The (110) surface of Zr4CN (space group I41md) was studied in r²SCAN, where its work function equals 3.1 eV.
FeTa<sub>2</sub>N<sub>3</sub> (10-10) (space group P6<sub>3</sub>/mmc) was studied in r²SCAN, where its work function equals 4.2 eV.
Within r²SCAN, MgHf<sub>3</sub>N (0001) (space group P-3m1) is found to have a work function of 4.1 eV.
The (013) surface of RhPtSb (space group Pnma) was studied in r²SCAN, where its work function equals 4.8 eV.
Within r²SCAN, Ta<sub>3</sub>In<sub>2</sub>C<sub>2</sub> (0001) (space group P6<sub>3</sub>/mmc) is found to have a work function of 4.2 eV.
Within r²SCAN, the (210) surface of beta-FeB (space group Pnma) is found to have a work function of 5.0 eV. As measured, FeB (Pnma) has a work function of 3.6 eV.
Within r²SCAN, HfTiW<sub>2</sub>C<sub>4</sub> (01-12) (space group P-3m1) is found to have a work function of 4.7 eV.
The (0001) surface of LiScCo2Sn2 (space group P-3m1) was studied in r²SCAN, where its work function equals 3.1 eV.
The (001) surface of Mn2Cu2Sn3 (space group Pnma) was studied in r²SCAN, where its work function equals 4.5 eV.
Within r²SCAN, FeGa (101) (space group Pnma) is found to have a work function of 4.2 eV.
Within r²SCAN, Hf<sub>5</sub>Hg<sub>2</sub>B<sub>8</sub> (0001) (space group P-3m1) is found to have a work function of 4.7 eV.
La<sub>2</sub>NiN (101) (space group Cmcm) (non-spin-polarized) was studied in r²SCAN, where its work function equals 2.4 eV.
Within r²SCAN, MoB (410) (space group Pnma) is found to have a work function of 4.8 eV.
Within r²SCAN, HfNb<sub>2</sub>C<sub>3</sub> (010) (space group Immm) is found to have a work function of 3.4 eV.
Within r²SCAN, TaGaAl<sub>2</sub> (101) (space group I4/mmm) is found to have a work function of 4.5 eV.
Within r²SCAN, V<sub>6</sub>WRu (314) (space group I4/mmm) is found to have a work function of 4.0 eV.